Relaxed structures from a DFT study of EtSH adsorbed on InP(100)-(2×2), ending in P dimers with one H each

They can include metastable forms and reference structures, such as a clean host or a free molecule. Learned potentials proposed many of the starting structures, and made any amorphous part.

A slab (C2H14In32P40S), relaxed in r2SCAN+rVV10 with the first 36 atoms held:
89
Lattice="11.7716 0 0 0 11.7716 0 0 0 35" pbc="T T F"
H 9.888 3.954 5
H 4.827 4.875 5
H 4.002 9.84 5
H 10.713 10.761 5
P 0.841 0.858 5.992
P 7.988 2.084 5.992
P 6.727 6.744 5.992
P 2.102 7.97 5.992
P 9.548 3.659 6.342
P 5.167 5.169 6.342
P 3.662 9.545 6.342
P 11.052 11.055 6.342
In 8.865 0.208 7.516
In 11.735 2.735 7.516
In 6.096 2.969 7.502
In 8.619 5.86 7.502
In 2.979 6.093 7.516
In 5.849 8.621 7.516
In 0.21 8.854 7.502
In 2.733 11.746 7.502
P 4.414 1.472 8.81
P 10.3 7.357 8.81
P 1.472 4.414 8.851
P 7.357 10.3 8.851
P 7.357 4.414 9.139
P 1.472 10.3 9.139
P 10.3 1.472 9.177
P 4.414 7.357 9.177
In 0 0 10.48
In 5.886 0 10.48
In 2.943 2.943 10.48
In 8.829 2.943 10.48
In 0 5.886 10.48
In 5.886 5.886 10.48
In 2.943 8.829 10.48
In 8.829 8.829 10.48
P 10.247 4.486 11.943
P 10.36 10.225 11.944
P 4.361 10.368 11.947
P 1.542 1.419 11.959
P 7.287 1.525 11.957
P 4.462 4.348 11.95
P 7.428 7.304 11.956
P 1.406 7.408 11.957
In 0.018 2.977 13.249
In 5.894 8.847 13.248
In 8.82 11.743 13.24
In 2.926 5.859 13.264
In 5.859 2.94 13.586
In 8.867 5.903 13.587
In 11.748 8.812 13.59
In 2.964 11.77 13.59
P 10.306 1.468 14.593
P 4.419 7.353 14.62
P 1.432 4.45 14.691
P 7.368 10.288 14.665
P 7.366 4.422 15.119
P 1.474 10.284 15.14
P 4.407 1.472 15.168
P 10.307 7.361 15.186
In 11.698 0.244 16.321
In 8.903 2.698 16.308
In 5.838 6.138 16.339
In 2.681 3.009 16.352
In 3.02 8.564 16.353
In 8.59 8.888 16.393
In 6.13 11.707 16.354
In 0.215 5.841 16.466
P 11.052 3.613 17.535
P 3.702 5.14 17.513
P 5.169 9.546 17.529
P 9.525 11.098 17.517
P 7.967 0.887 17.857
P 0.849 2.061 17.876
P 2.159 6.705 17.911
P 6.724 7.978 17.901
H 11.662 9.118 18.616
H 4.055 4.813 18.844
H 10.66 3.851 18.874
H 4.825 9.868 18.864
H 9.877 10.85 18.861
S 10.139 6.64 19.284
H 11.325 6.138 19.67
C 11.614 8.977 19.7
H 9.445 8.814 19.807
H 0.722 8.404 19.995
C 10.339 8.259 20.099
H 11.669 9.959 20.178
H 10.288 8.105 21.177

A slab (C2H14In32P40S), relaxed in r2SCAN+rVV10 with the first 36 atoms held:
89
Lattice="11.7716 0 0 0 11.7716 0 0 0 35" pbc="T T F"
H 9.888 3.954 5
H 4.827 4.875 5
H 4.002 9.84 5
H 10.713 10.761 5
P 0.841 0.858 5.992
P 7.988 2.084 5.992
P 6.727 6.744 5.992
P 2.102 7.97 5.992
P 9.548 3.659 6.342
P 5.167 5.169 6.342
P 3.662 9.545 6.342
P 11.052 11.055 6.342
In 8.865 0.208 7.516
In 11.735 2.735 7.516
In 6.096 2.969 7.502
In 8.619 5.86 7.502
In 2.979 6.093 7.516
In 5.849 8.621 7.516
In 0.21 8.854 7.502
In 2.733 11.746 7.502
P 4.414 1.472 8.81
P 10.3 7.357 8.81
P 1.472 4.414 8.851
P 7.357 10.3 8.851
P 7.357 4.414 9.139
P 1.472 10.3 9.139
P 10.3 1.472 9.177
P 4.414 7.357 9.177
In 0 0 10.48
In 5.886 0 10.48
In 2.943 2.943 10.48
In 8.829 2.943 10.48
In 0 5.886 10.48
In 5.886 5.886 10.48
In 2.943 8.829 10.48
In 8.829 8.829 10.48
P 4.468 4.345 11.948
P 10.246 4.484 11.947
P 10.354 10.229 11.944
P 4.364 10.369 11.944
P 1.543 1.417 11.956
P 7.287 1.525 11.958
P 7.427 7.303 11.96
P 1.401 7.411 11.954
In 0.004 2.958 13.246
In 2.941 5.874 13.249
In 8.822 11.751 13.248
In 5.89 8.846 13.253
In 5.858 2.935 13.591
In 8.858 5.894 13.592
In 11.749 8.825 13.586
In 2.967 11.77 13.586
P 10.311 1.456 14.62
P 4.391 7.382 14.629
P 1.471 4.416 14.652
P 7.36 10.297 14.663
P 7.357 4.414 15.129
P 1.471 10.298 15.123
P 4.415 1.462 15.18
P 10.305 7.361 15.183
In 8.894 2.683 16.326
In 5.818 6.147 16.32
In 11.714 0.229 16.355
In 2.693 3.006 16.358
In 0.254 5.82 16.37
In 2.992 8.604 16.385
In 8.586 8.899 16.383
In 6.139 11.699 16.38
P 11.037 3.662 17.513
P 3.684 5.155 17.511
P 5.172 9.533 17.537
P 9.55 11.064 17.543
P 7.991 0.858 17.889
P 0.828 2.107 17.871
P 2.121 6.706 17.888
P 6.729 7.966 17.885
H 4.032 4.834 18.845
H 10.695 3.975 18.85
H 4.841 9.847 18.875
H 9.886 10.744 18.879
S 1.218 9.986 19.194
H 3.196 0.442 19.292
H 2.038 9.048 19.701
H 0.842 0.316 20.149
C 2.982 0.09 20.304
C 1.571 11.314 20.393
H 3.72 11.103 20.566
H 3.104 0.932 20.989
H 1.341 10.938 21.391

A slab (C2H14In32P40S), relaxed in r2SCAN+rVV10 with the first 36 atoms held:
89
Lattice="11.7716 0 0 0 11.7716 0 0 0 35" pbc="T T F"
H 9.888 3.954 5
H 4.827 4.875 5
H 4.002 9.84 5
H 10.713 10.761 5
P 0.841 0.858 5.992
P 7.988 2.084 5.992
P 6.727 6.744 5.992
P 2.102 7.97 5.992
P 9.548 3.659 6.342
P 5.167 5.169 6.342
P 3.662 9.545 6.342
P 11.052 11.055 6.342
In 8.865 0.208 7.516
In 11.735 2.735 7.516
In 6.096 2.969 7.502
In 8.619 5.86 7.502
In 2.979 6.093 7.516
In 5.849 8.621 7.516
In 0.21 8.854 7.502
In 2.733 11.746 7.502
P 4.414 1.472 8.81
P 10.3 7.357 8.81
P 1.472 4.414 8.851
P 7.357 10.3 8.851
P 7.357 4.414 9.139
P 1.472 10.3 9.139
P 10.3 1.472 9.177
P 4.414 7.357 9.177
In 0 0 10.48
In 5.886 0 10.48
In 2.943 2.943 10.48
In 8.829 2.943 10.48
In 0 5.886 10.48
In 5.886 5.886 10.48
In 2.943 8.829 10.48
In 8.829 8.829 10.48
P 4.47 4.343 11.946
P 10.243 4.488 11.945
P 10.351 10.234 11.944
P 4.364 10.37 11.949
P 1.542 1.417 11.957
P 7.287 1.524 11.96
P 7.425 7.305 11.956
P 1.4 7.412 11.954
In 0.006 2.966 13.242
In 2.932 5.863 13.241
In 5.905 8.858 13.255
In 8.812 11.744 13.255
In 2.971 0.007 13.59
In 5.861 2.938 13.594
In 8.853 5.898 13.59
In 11.735 8.818 13.584
P 10.289 1.481 14.607
P 4.408 7.362 14.604
P 1.468 4.416 14.659
P 7.39 10.269 14.687
P 7.356 4.42 15.139
P 1.461 10.3 15.122
P 4.418 1.469 15.182
P 10.297 7.358 15.175
In 11.693 0.252 16.321
In 8.9 2.7 16.347
In 5.802 6.139 16.33
In 2.996 8.578 16.322
In 2.685 3.002 16.37
In 0.228 5.808 16.378
In 6.151 11.7 16.361
In 8.609 8.873 16.456
P 11.061 3.641 17.535
P 3.654 5.172 17.523
P 5.133 9.556 17.515
P 9.552 11.076 17.537
P 7.988 0.861 17.89
P 0.838 2.068 17.88
P 2.098 6.74 17.874
P 6.672 7.983 17.889
H 4.778 9.873 18.849
H 10.73 3.973 18.869
H 4.002 4.866 18.861
H 9.929 10.792 18.87
S 10.055 7.226 18.981
H 11.294 7.545 19.4
H 8.469 9.411 20.325
H 8.213 6.947 20.393
C 9.189 7.396 20.581
C 9.043 8.83 21.047
H 10.016 9.306 21.181
H 9.712 6.774 21.308
H 8.517 8.859 22.005

A slab (C2H14In32P40S), relaxed in r2SCAN+rVV10 with the first 36 atoms held:
89
Lattice="11.7716 0 0 0 11.7716 0 0 0 35" pbc="T T F"
H 9.888 3.954 5
H 4.827 4.875 5
H 4.002 9.84 5
H 10.713 10.761 5
P 0.841 0.858 5.992
P 7.988 2.084 5.992
P 6.727 6.744 5.992
P 2.102 7.97 5.992
P 9.548 3.659 6.342
P 5.167 5.169 6.342
P 3.662 9.545 6.342
P 11.052 11.055 6.342
In 8.865 0.208 7.516
In 11.735 2.735 7.516
In 6.096 2.969 7.502
In 8.619 5.86 7.502
In 2.979 6.093 7.516
In 5.849 8.621 7.516
In 0.21 8.854 7.502
In 2.733 11.746 7.502
P 4.414 1.472 8.81
P 10.3 7.357 8.81
P 1.472 4.414 8.851
P 7.357 10.3 8.851
P 7.357 4.414 9.139
P 1.472 10.3 9.139
P 10.3 1.472 9.177
P 4.414 7.357 9.177
In 0 0 10.48
In 5.886 0 10.48
In 2.943 2.943 10.48
In 8.829 2.943 10.48
In 0 5.886 10.48
In 5.886 5.886 10.48
In 2.943 8.829 10.48
In 8.829 8.829 10.48
P 4.464 4.347 11.944
P 10.246 4.487 11.944
P 10.356 10.227 11.946
P 1.544 1.417 11.957
P 7.286 1.526 11.955
P 7.425 7.308 11.955
P 1.402 7.412 11.96
P 4.361 10.368 11.95
In 0.011 2.967 13.242
In 8.82 11.749 13.241
In 2.941 5.873 13.255
In 5.885 8.84 13.257
In 2.971 0.007 13.594
In 5.859 2.943 13.584
In 8.851 5.896 13.584
In 11.745 8.821 13.595
P 10.306 1.467 14.604
P 4.443 7.326 14.638
P 1.465 4.424 14.662
P 7.353 10.303 14.659
P 7.358 4.419 15.114
P 1.475 10.297 15.135
P 4.412 1.483 15.181
P 10.293 7.359 15.184
In 11.708 0.255 16.335
In 8.905 2.708 16.312
In 3.017 8.565 16.325
In 2.687 3.02 16.376
In 0.24 5.821 16.385
In 5.838 6.098 16.407
In 8.574 8.901 16.375
In 6.133 11.716 16.369
P 11.045 3.651 17.529
P 3.648 5.182 17.546
P 5.152 9.558 17.522
P 9.553 11.067 17.524
P 8 0.867 17.868
P 0.835 2.09 17.886
P 2.095 6.751 17.891
P 6.715 8.005 17.895
H 10.677 3.953 18.861
H 3.975 4.856 18.884
H 4.801 9.877 18.856
H 9.893 10.758 18.864
S 7.375 4.633 18.963
H 7.494 3.323 19.265
H 6.268 6.19 20.307
C 6.635 5.188 20.536
H 5.772 4.555 20.747
H 8.466 5.859 21.462
C 7.622 5.207 21.687
H 8.01 4.208 21.891
H 7.134 5.574 22.593
